Computed values

crystal & symmetry & method & remark & effective mass of electrons [m_0] \\
\hline
vacancy-ordered double perovskite cesium hexachloroplatinate & - & DFT-PBEsol & - & 0.83 \\
monoclinic In4Te2SeS & Pm & DFT (LDA) & doubtful: the gap is so narrow that the bands may be inverted & 0.06 \\